Within r²SCAN, an H atom (of a hydroxyl; nearest O at 1.030 and 1.47 Å; its O has Zn at 1.98 Å (which has 4 O), Zn at 1.99 Å (5 O), In at 2.13 Å (5 O)) at interstitial H (charge +1; as a hydroxyl; nearest metals Zn at 2.4 Å, Zn at 2.5 Å, Zn at 2.6 Å, Ga at 2.6 Å and In at 2.6 Å) in a-InGaZnO4 (cooling rate 270 K/ps) (remark: such values missed their lab check, which had only other elements; a learned potential made the glass) is found to have a quadrupole coupling C_Q of ²H of 0.130 MHz and a field-gradient asymmetry η of 0.09.